DFT results

gaseous Mo(NCMe), name: (acetonitrile)molybdenum / CCSD(T)//ωB97X-D3(BJ) (remark: not checked against measurements; a ground state's spin is unsure) / electron affinity E(optimized neutral) − E(optimized anion): 0.72 eV / vertical photodetachment energy of the anion: 0.74 eV
non-crystalline In–Ga–Zn oxide with [In]:[Ga]:[Zn] = 2:2:1, O atom (bonded to 1 In, 1 Ga and 1 Zn at 1.85 to 2.02 Å), no defects, quench #1 / r2SCAN with semicore states (remark: such values missed their lab check; a learned potential made the glass) / ¹⁷O quadrupolar coupling constant C_Q: 5.80 MHz
aqueous conversion of [SbF(OH)4]²⁻ (distorted square pyramidal, singlet) to [SbOF(OH)2]²⁻ (seesaw, singlet), equation balanced using liquid H2O / LC-ωPBE-D3(BJ)/SMD//B3LYP-D4 with no outer waters (remark: not checked against measurements) / standard Gibbs energy difference (products − reactants) at 25 °C: -3.8 kJ/mol
methylated a-SiO$_2$ representing SiOCH, with surface densities of 2.8 nm⁻² for Si-CH$_3$ and 1.4 nm⁻² for OH, bis(ethylcyclopentadienyl)ruthenium adsorbed on a full inhibitor layer of HCOOH (bound by HCOOH + OH* → CHO2* + H2O; 1.4 per nm²), less one molecule per cell,, cell footprint 1.45 nm², gas pressure set to 10 Pa / transition-state theory on ωB97M-V//r2SCAN+rVV10 (remark: not checked against measurements; one patch of a glass that a learned potential made; the slab may have a lower form; with estimated vibrations) / log10 of the equilibrium site occupancy (fraction of sites) by the intact molecule at 250 °C, neglecting reactions: -8.1
amorphous InGaZnO$_4$, In atom (bonded to 5 O and 1 H; to 5 O without the defect; 2.10 Å from the defect) at interstitial H (charge -1; as H on metal; nearest metals Zn at 1.7 Å, In at 2.1 Å, Zn at 2.9 Å, Ga at 3.0 Å and In at 3.2 Å) / r2SCAN (remark: not checked against measurements; a learned potential made the glass; usually not the lowest form at this charge; includes a lasting rearrangement of the glass; without the cell's charged background, about 0.2 eV higher per unit of positive charge; with the core hole its sign may differ) / initial-state In 1s core-level binding energy shift relative to the In average in the defect-free film: -0.20 eV / initial-state ΔBE(In 1s) vs. the same atom without the defect: 0.13 eV
reaction Ir(acac)3* + H* → Ir(acac)2* + Hacac* on Ir(111), Hacac: acetylacetone (enol), acac: acetylacetonate / r2SCAN+rVV10//rev-vdW-DF2 (remark: this method puts whole depositions too far uphill) / reaction energy for separately adsorbed reactants and products: -1.02 eV
Pb lattice-matched in-plane to an Zr(0001) substrate / PBEsol (remark: the same calculation in r2SCAN+rVV10 missed its lab check on wetting; the program warned about an electronic state) / E$_b$(1 ML) = (E$_{slab}$ + N E$_{atom}$ − E$_{ML}$/slab)/N: 4.12 eV
amorphous In-Ga-Zn oxide (In:Ga:Zn = 4:2:3), Zn atom (bonded to 3 O; to 4 O without the defect; 2.50 Å from the defect) at interstitial H (charge -1; as a hydroxyl; nearest metals Ga at 2.3 Å, Zn at 2.5 Å, Zn at 2.5 Å, Zn at 2.5 Å and Ga at 2.6 Å) / r2SCAN (remark: such values missed their lab check; a learned potential made the glass; it may ionize in a larger cell; metals trap two of the electrons, and in HSE06 such forms are almost never as stable as charge +1; the sign means little, as η is near 1) / ⁶⁷Zn quadrupolar coupling constant C_Q: -12.8 MHz / quadrupole asymmetry parameter η: 0.91
abstraction reaction Si$_2$H$_6$ + Br → SiH$_3$SiH$_2$ + HBr in the gas phase / PW6B95-D3(BJ)//ωB97X-D3(BJ) / H(products) − H(reactants) at 298 K: 6.7 kJ/mol
bare Si(100), with buckled dimers (p(2×2)), N atom (in C2H6N; bonded to 2 C, and to Si of the surface) of reacted SiH(NMe2)3 (split into C4H13N2Si (on Si) and C2H6N (on Si)), coverage 0.85 per nm² / HSE06 ΔSCF on r2SCAN+rVV10 geometries (remark: not checked against measurements; other products may be lower) / chemical shift ΔE$_b$ of the N 1s core level relative to N with 2 C and one Si as bonded neighbours in an isolated HSi(NMe2)3 molecule: -0.45 eV
gas-phase ligand exchange between WF$_6$ and TiCl$_4$ to form WClF$_5$ and TiCl$_3$F / PW6B95-D3(BJ)//ωB97X-D3(BJ) (remark: not checked against measurements) / enthalpy of the singlet transition state for step 1 of 2 relative to the separated reactants at 298 K: 49.1 kJ/mol
Mo_Al at the Σ3 (112)[1$\bar{1}$0] STGB in CsCl-type RhAl, Al-site substitution, d = 1.3 Å from the GB plane, GB area per solute 0.87 nm² / r2SCAN (remark: not checked against measurements) / bulk-to-segregation-site energy difference for the solute, substitutional in bulk RhAl as reference (negative = exothermic segregation): -0.64 eV
FE PbTiO$_3$ (tetragonal, P4mm, (001) orientation) between the Rh-terminated faces of two RhAl(001) electrodes shorted together, 16 cation planes thick, ending in TiO2 below and PbO above, CsCl-type RhAl strained to fit the film, abrupt single-domain model, polarized away from the top interface, planes counted from the interface that the polarization points away from / r2SCAN+rVV10 (remark: not checked against measurements; the electrode is strained by up to 7.8%) / local density of states at the Fermi energy in cation plane 7: 5.1e-05 per eV per cation / local density of states at the Fermi energy in cation plane 8: 4.3e-05 per eV per cation / local density of states at the Fermi energy in cation plane 9: 8.4e-05 per eV per cation / local density of states at the Fermi energy in cation plane 10: 0.0024 per eV per cation / local density of states at the Fermi energy in cation plane 11: 0.00076 per eV per cation / local density of states at the Fermi energy in cation plane 12: 0.078 per eV per cation
elementary step CFCCHC(CF$_2$)O* + * → CF$_2$CCHCCF* + O* on θ-CuAl$_2$(001) with Al termination / optB88-vdW//rev-vdW-DF2 (remark: not checked against measurements) / reaction energy for separately adsorbed reactants and products: -1.22 eV
SiC (F$\bar{4}$3m, #216), (111) ESF, spacing between periodic images d = 48 Å / r2SCAN (remark: not checked against measurements; a shift away from the gap comes only from the repetition; not converged with the faults' spacing) / calculated bandgap narrowing: 0.013 eV / VBM shift relative to the perfect crystal: 0.053 eV / ΔE$_c$ relative to the perfect crystal (positive = higher in energy): 0.040 eV
freestanding (001)-oriented HfO$_2$ thin film 6 cation layers thick, cut from the ferroelectric orthorhombic Pca2_1 phase, polar axis along c, 1 × (O → 2 F) per face per 26 Å² cell, face polarity as cut / r2SCAN+rVV10 (remark: not checked against measurements) / energy of the parent bulk crystal relative to the bulk monoclinic (P21/c) phase: 44.8 meV per cation